Calculated properties

HSE06 hybrid DFT gives AlSc₂Cu₃SiSe₈ (space group P-4) (remark: doubtful: it includes the strain energy of another functional's geometry) an energy of mixing from Cu3Sc3SiSe8 and Cu3Al3SiSe8 in the P-4 structure of 2.077 meV/atom.